At the r2SCAN+rVV10 level, tricarbonyl(2,3-dimethylbutadiene)ruthenium adsorbed on Co(0001), with a full layer of H in fcc hollows (coverage 1.19 per nm², intact) shows a shortest nonbonded H···Co distance between adsorbate H and surface Co of 2.95 Å and a largest-magnitude change in Ru-C bond length on adsorption (signed) of 0.011 Å.
At the r2SCAN+rVV10 level, HBr on clean CoSi2(111) with a Si-Co-Si trilayer termination (molecular adsorption, coverage 0.91 nm⁻²) (remark: at best metastable, as a reacted form is lower in r2SCAN+rVV10) shows a shortest nonbonded H···Co distance between adsorbate H and surface Co of 2.66 Å and a largest-magnitude change in Br-H bond length on adsorption (signed) of 0.025 Å.